Computed values

1. tetragonal Sr₄MnRe₃Si₄ in No. 121: DFT-r2SCAN (remark: not the ground state) magnetization M 0.44 μ_B/atom
2. cubic IrPt₃ in No. 221, (311) slab, 11.7 Å thick film: HSEsol D(E) averaged from about 0.2 eV below to about 0.2 eV above E_F 0.892 states/eV per atom
3. AsSe2 in C2/m: HSE06+D3 mean atomic volume 25.8 Å³ per atom
4. cubic NaPt₃O₄ in No. 223, Sn_Pt defect, substitution level 1/12: DFT (LDA) D(E) averaged from about 0.4 eV below to about 0.4 eV above E_F 0.171 states/eV per atom
5. rhombohedral Co₃Cu₄ in No. 160, (112̄0) slab, 6.2 Å thick film: DFT-r2SCAN work function Φ 4.40 eV
6. tetragonal SrTiO3 in I4/mcm, As substituting for Ti, 1 in 8: r2SCAN+rVV10 energy of substitution 7.16 eV
7. tetragonal CdZn₃O₄ in No. 121: r2SCAN+D3(BJ) (remark: doubtful: it includes the strain energy of another functional's geometry) formation enthalpy -1.51 eV/atom
8. CsCl-type VRu, Cr_V defect, 6.25% Cr doping: PBEsol+DMFT largest long-lived d-shell local moment in the paramagnetic state 3.195 μ_B, largest equal-time local magnetic moment of any d shell 3.515 μ_B
9. Hf4NiGe in I422, neutral Hf-on-Ni antisite, 24-atom cell: DFT-r2SCAN average outward relaxation of the first-neighbor shell around the defect 0.111 Å, maximum change in position of a host atom 0.125 Å
10. monoclinic Ta₂NbMo₂S₁₀ in No. 8, two-dimensional structure, number of layers: 1: DFT-r2SCAN D(E) averaged from about 0.2 eV below to about 0.2 eV above E_F 0.369 states/eV per atom
11. triclinic V₂Ti₂O₇ in No. 2, (010) slab, 10.0 Å thick film: DFT-r2SCAN magnetization M 0.36 μ_B/atom
12. monoclinic KRhSeS in No. 12: PET-OMat-S (machine-learned potential) polycrystalline shear wave velocity 2.538 km s⁻¹, Debye temperature Θ_D from the average sound velocity 299.6 K